DFT results

We ran HSE06 ΔSCF on r²SCAN geometries on Zr-site Pd (Pd_Zr) in baddeleyite (ZrO2) (charge -2, atom: Zr with 7 O at 1.96 to 2.30 Å, 4.1 Å from the defect) (remark: such values missed their lab check, which had only other elements) and found that its core-level Zr 3d binding-energy shift (relative to the perfect crystal) is -0.70 eV.